Simulation summary

Compound	Case	Method	Remark	E$_c$ − ε(+1/-1) [eV]	ε(+1/-1) − E$_v$ [eV]
nitrogen substituting for oxygen in amorphous InGaZnO$_4$ with a low density of 5.24 g/cm³	in place of an O atom that had two Ga neighbors at 1.80 and 1.87 Å and one Zn neighbor at 1.95 Å	DD-PBE0	a learned potential made the glass; not checked against measurements, and a related check on crystals missed; one site in one model	1.54	2.06